Computed values

Mg2AuSn(110) surface in P4/mmm, #123, 9.2 Å film / r²SCAN+rVV10 (remark: doubtful) / mean density of states in a window of roughly ±0.2 eV centred on E_F: 0.376 states/eV per atom
PtAg3 in C2/m / hybrid DFT (HSE06) / mean density of states in a window of roughly ±0.2 eV centred on E_F: 0.271 states/eV per atom / Fermi-surface average of v_F: 10.59 10⁵ m/s
CrAl4(110) surface in I4/m, #87, 9.1 Å film / DFT (r2SCAN) / mean density of states in a window of roughly ±0.2 eV centred on E_F: 0.459 states/eV per atom / electron spin polarization in an energy window around E_F: 4.08 % / highest spin moment of any atom: 3.205 Bohr magnetons
La6C2N(010) surface in C2/m, #12, 7.3 Å film / hybrid DFT (HSE06) / mean density of states in a window of roughly ±0.2 eV centred on E_F: 0.595 states/eV per atom
RhCoCuAl3 in Amm2, (010) surface, 8.3 Å film / DFT (LDA) / mean density of states in a window of roughly ±0.2 eV centred on E_F: 0.417 states/eV per atom
ScHf2Rh4Zn(10-10) surface in R-3m, #166, 6.4 Å film / DFT (r2SCAN) / mean density of states in a window of roughly ±0.2 eV centred on E_F: 0.558 states/eV per atom
PtNi2Si3(11-20) surface in R3m, #160, 5.6 Å film / MS0 / mean density of states in a window of roughly ±0.2 eV centred on E_F: 0.401 states/eV per atom
CaCu2Al(10-10) surface in P6_3/mmc, #194, 3.6 Å film / DFT (LDA) / mean density of states in a window of roughly ±0.2 eV centred on E_F: 0.542 states/eV per atom